## orthorhombic ScCuZn (011) (space group Amm2)
r2SCAN meta-GGA results
surface energy: 1.4 J/m2

## monoclinic Sr₃La₄O₉ (201) (space group Cc)
r2SCAN meta-GGA results
surface energy: 0.9 J/m2

## cubic PbPo (100) (space group Fm-3m)
r2SCAN meta-GGA results
surface energy: 0.2 J/m2

## monoclinic La₂CrO₆ (001) (space group C2/c), NM calculation
r2SCAN meta-GGA results
surface energy: 0.7 J/m2

## orthorhombic CaZr₂N₃ (102) (space group Pnma)
r2SCAN meta-GGA results
surface energy: 1.3 J/m2

## ScNiC2 (space group P4/nmm), (111) surface, no spin
r2SCAN meta-GGA results
surface energy: 1.4 J/m2

## rhombohedral Li₂Sr₂Ni₁₅ (01-12) (space group R-3m)
r2SCAN meta-GGA results
surface energy: 1.6 J/m2

## cubic MgPdSn (110) (space group F-43m)
r2SCAN meta-GGA results
surface energy: 1.0 J/m2

## hexagonal LuNi₄B (11-22) (space group P6/mmm), NM calculation
r2SCAN meta-GGA results
surface energy: 2.2 J/m2

## monoclinic AsN₉ (111) (space group P2₁/c)
r²SCAN+rVV10 results
surface energy: 0.2 J/m2

## orthorhombic Zr₃GeO (130) (space group Cmcm)
r2SCAN meta-GGA results
surface energy: 1.4 J/m2

## ZrNiPb (space group F-43m), (100) surface, no spin
r²SCAN+rVV10 results
surface energy: 2.0 J/m2

## monoclinic CdGeO₃ (130) (space group C2/c)
r2SCAN meta-GGA results
surface energy: 0.8 J/m2

## triclinic ZrTi₂O₆ (011) (space group P1)
r2SCAN meta-GGA results
surface energy: 1.2 J/m2

## monoclinic Pb₇BeTi₁₂O₃₂ (11-2) (space group Cm)
r²SCAN+rVV10 results
surface energy: 0.8 J/m2

## monoclinic Ca₃MgSi₂O₈ (001) (space group P2₁/c)
r2SCAN meta-GGA results
surface energy: 1.2 J/m2